Calculated properties

1. BeZn₂S₂Se (P3m1, No. 156), (11-20) face, 5.6 Å thin film: WC conduction band minimum below the vacuum level 3.58 eV
2. θ-Al2O3 (C2/m), (100) surface, 11.6 Å film: r2SCAN+D3(BJ)-ATM conduction band minimum below the vacuum level 1.91 eV; vs measured: Al2O3 (phase not stated): electron affinity 1.92 eV
3. ordered In₀.₅Ga₀.₅Se (P6₃mc, No. 186), 2D slab, layer count 4: PBE+D3(BJ) (remark: doubtful) conduction band minimum below the vacuum level 5.07 eV
4. ordered Zr₀.₅Ti₀.₅O₂ (I-4m2, No. 119), (100) face, 7.8 Å thin film: HSE03 conduction band minimum below the vacuum level 3.32 eV
5. ordered Sb₂Se₀.₅Te₂.₅, 2D slab: DFT-PBEsol conduction band minimum below the vacuum level 4.38 eV
6. ordered Ga₀.₄Al₀.₆Sb (Cm, No. 8), (010) face, 4.4 Å thin film: PBE+D3(BJ) conduction band minimum below the vacuum level 3.84 eV
7. PbZnSe₂ (R3m, No. 160), 2D slab, layer count 4: PBE+D3(BJ) (remark: doubtful) conduction band minimum below the vacuum level 4.81 eV
8. BiSbSeTe₂ (R3m, No. 160), 2D slab, layer count 2: PBE+D3(BJ) (remark: doubtful) conduction band minimum below the vacuum level 4.41 eV
9. Al₆P₄SbAs (Cm, No. 8), (010) face, 11.9 Å thin film: DFT-PBEsol conduction band minimum below the vacuum level 4.53 eV
10. WMo2S6, sheet: HSEsol conduction band minimum below the vacuum level 4.24 eV
11. Ga₆Te₂SSe₃, 2D slab: DFT (LDA) (remark: doubtful) conduction band minimum below the vacuum level 4.21 eV
12. Ta₂O₅ (Cmmm, No. 65), (010) face, 19.5 Å thin film: PW91 conduction band minimum below the vacuum level 4.65 eV; vs measured: Ta2O5 (phase not stated): electron affinity 3.3 eV
13. vacancy-ordered double perovskite Cs₂SnCl₆ (Fm-3m, No. 225), (111) face, 17.9 Å thin film: PBE+D3 conduction band minimum below the vacuum level 4.24 eV
14. GaVC₂ (R3m, No. 160), (11-20) face, 6.6 Å thin film: DFT-PBEsol conduction band minimum below the vacuum level 3.91 eV
15. CsCd₄P₃ (R-3m, No. 166), (11-20) face, 8.7 Å thin film: r2SCAN+D3(BJ)-ATM conduction band minimum below the vacuum level 3.34 eV
16. B₂AlAsSb₂ (P3m1, No. 156), (11-20) face, 7.6 Å thin film: DFT-PBEsol conduction band minimum below the vacuum level 4.51 eV
17. wurtzite InSb, (10-10) face, 4.1 Å thin film: DFT-PBE conduction band minimum below the vacuum level 3.75 eV; vs measured: InSb (zincblende, F-43m): electron affinity 4.72 eV (300 K)
18. In₄AlP₃As₂ (R3m, No. 160), (11-20) face, 6.3 Å thin film: DFT-PBE conduction band minimum below the vacuum level 4.54 eV
19. MgTiO3, sheet: DFT (r2SCAN) conduction band minimum below the vacuum level 1.44 eV
20. corundum-type In₂O₃ (R-3c, No. 167), (0001) face, 4.9 Å thin film: revPBE+D3(BJ) conduction band minimum below the vacuum level 4.08 eV; vs measured: In2O3 (Ia-3): electron affinity 4.5 eV
21. 4H-Ge, (0001) face, 6.6 Å film with H-terminated surfaces: DFT-PBEsol conduction band minimum below the vacuum level 3.90 eV
22. alpha-quartz SiO₂ (P3₂21, No. 154), (0001) face, 5.5 Å thin film: HSE06@PBE conduction band minimum below the vacuum level 4.12 eV; vs measured: SiO2 (amorphous): electron affinity 0.9 eV (300 K, approximate)
23. GeSn₂N₄ (P2₁/m, No. 11), (010) face, 8.3 Å thin film: DFT-PBEsol conduction band minimum below the vacuum level 5.60 eV
24. NbP (I4₁md, No. 109), (110) face, 8.2 Å thin film: DFT (r2SCAN) conduction band minimum below the vacuum level 3.86 eV
25. epsilon-GaSe, 2D slab, layer count 3: r2SCAN+D3(BJ) conduction band minimum below the vacuum level 3.82 eV; vs measured: GaSe (phase not stated): electron affinity 3.35 eV
26. AlPO₄ (P2₁, No. 4), (001) face, 4.5 Å thin film: DFT-PBEsol conduction band minimum below the vacuum level 2.62 eV
27. ordered Sn₀.₅Ge₀.₅Te (Cm, No. 8), (010) face, 8.6 Å thin film: DFT (r2SCAN) conduction band minimum below the vacuum level 3.99 eV
28. PNbS₄ (I-4, No. 82), (100) face, 5.6 Å thin film: hybrid DFT (HSE06) (remark: doubtful: the cells may differ in a second way, such as a distortion that only some of them made, so their differences needn't come from the stated change) conduction band minimum below the vacuum level 4.61 eV
29. WMo₃SSe₇ (Cm, No. 8), 2D slab, layer count 1: r2SCAN+D3(BJ) (remark: doubtful) conduction band minimum below the vacuum level 4.03 eV
30. LaY₃O₆ (P3m1, No. 156), (11-20) face, 5.6 Å thin film: r2SCAN+rVV10 conduction band minimum below the vacuum level 1.19 eV
31. wurtzite AlAs, (10-10) face, 14.0 Å thin film: HSE06@PBE conduction band minimum below the vacuum level 3.54 eV; vs measured: AlAs (F-43m): electron affinity 3.5 eV (approximate value)
32. As2SSe2 (Cm), sheet, 1 layer: DFT (LDA) (remark: doubtful) conduction band minimum below the vacuum level 4.32 eV